Task: estimate the r2SCAN meta-GGA result for O2 Ti1 (P6$_2$22, #180).
Answer: ΔE$_f$ -3.2 eV atom⁻¹
In the lab, O2 Ti1 (rutile, P42/mnm) shows a formation enthalpy of -944 kJ/mol (298 K).

Q: What does DFT (PBE) give for In substituting for Ge in GeSb2Te4 (R3m) (1 in 4) (remark: doubtful: it includes the strain energy of another functional's geometry)?
A: The substitutional energy is -0.3 eV.

Task: estimate the HSE06@PBE result for the (100) facet of stishovite (SiO$_2$) (P4$_2$/mnm, #136) (6.3 Å film).
Answer: ionization potential 10.1 eV
As measured, SiO2 (amorphous) has an ionisation energy of 9.4 eV.

Q: What does SCAN give for Pt1 Rh1 Ru2 (Pmm2, #25)?
A: The density of states within about 0.4 eV of the Fermi energy is 1.194 states/eV per atom.